Simulation summary

CaMg₈Cu₄ (space group C2/m) was studied in DFT-r2SCAN, where its unit cell dimension a equals 10.94 Å, its b lattice parameter equals 9.535 Å and its unit cell dimension c equals 5.355 Å.

Within rev-vdW-DF2, GeBiGaTe4 (space group R3m) is found to have a unit cell dimension a of 4.227 Å, a unit cell dimension c of 40.21 Å, a density of 6.900 g/cm3, a mean NN distance of 2.941 Å and an average layer-to-layer distance of 13.40 Å.